{"formula": "ordered Ba0.5Sr0.5WO4(100) slab", "sg": "I-4m2, #119", "case": "film 11.8 angstroms in thickness", "xc": "hybrid DFT (HSE06)", "E_vac − E_CBM [eV]": 2.23}
{"formula": "H2Rb2Te(010) slab", "sg": "C2/c, #15", "case": "film 11.8 angstroms in thickness", "xc": "hybrid DFT (HSE06)", "E_vac − E_CBM [eV]": 1.04}
{"formula": "SrTe2(100) slab", "sg": "I4/mcm, #140", "case": "film 10.4 angstroms in thickness", "xc": "mBEEF", "E_vac − E_CBM [eV]": 3.75}
{"formula": "Na2AgAuTe2", "sg": "P-6m2", "case": "(11-20) surface, 9.3 Å film", "xc": "DFT-PBEsol", "E_vac − E_CBM [eV]": 3.29}
{"formula": "ordered Cd0.6Hg0.2Zn0.2S(11-20) slab", "sg": "R3m, #160", "case": "film 4.1 angstroms in thickness", "xc": "r2SCAN+D3(BJ)-ATM", "E_vac − E_CBM [eV]": 3.82}
{"formula": "AsRhS(110) slab", "sg": "P213, #198", "case": "film 4.1 angstroms in thickness", "xc": "HSEsol", "E_vac − E_CBM [eV]": 4.98}
{"formula": "BiFrNa2(010) slab", "sg": "Pmmn, #59", "case": "film 7.6 angstroms in thickness", "xc": "r2SCAN+D3(BJ)-ATM+SOC", "E_vac − E_CBM [eV]": 2.30}
{"formula": "AgF6K(11-20) slab", "sg": "R-3m, #166", "case": "film 11.5 angstroms in thickness", "xc": "mBEEF", "E_vac − E_CBM [eV]": 8.37}
{"formula": "PtSe4V", "case": "P_Se defect (site 3 of 4) in a sheet, 6.25% P-doped", "xc": "DFT (r2SCAN)", "remark": "doubtful", "E_vac − E_CBM [eV]": 4.81}
{"formula": "MgGa2Te4", "sg": "R-3m", "case": "sheet, 2 layers", "xc": "HISS", "E_vac − E_CBM [eV]": 4.05}
{"formula": "As4Ga4InN(010) slab", "sg": "Cm, #8", "case": "film 7.8 angstroms in thickness", "xc": "hybrid DFT (HSE06)", "E_vac − E_CBM [eV]": 3.70}
{"formula": "I6Rb2Re(111) slab", "sg": "Fm-3m, #225", "case": "film 19.4 angstroms in thickness", "xc": "DFT-PBEsol", "remark": "not the ground state", "E_vac − E_CBM [eV]": 4.60}